Formula; Symmetry; Theory; V/N [Å³ per atom]
TaRhAl2; P4/mmm; r2SCAN; 14.8
Hf6Sn2Ge; P-62m; PET-OMAD-S (machine-learned potential); 20.7
Ti2Co3NiSiGe3; P1; PET-OMat-S (machine-learned potential); 13.8
Ca2Pd3; P4/mbm; MACE-MPA-0 (machine-learned potential); 21.4